Simulation summary

Calculations on a Zn atom (bonded to 4 O; 3.44 Å from the defect) at an O vacancy (charge +2; the missing O was bonded to 2 In and 1 Ga; nearest metals In at 2.5 Å, In at 2.6 Å, Ga at 2.6 Å, Ga at 3.2 Å and Zn at 3.2 Å) in a-InGaZnO4 (cooling rate 3 K/ps) with LAK on r2SCAN geometries (remark: such values missed their lab check; a learned potential made the glass) yield a quadrupole coupling C_Q of ⁶⁷Zn of 20.7 MHz.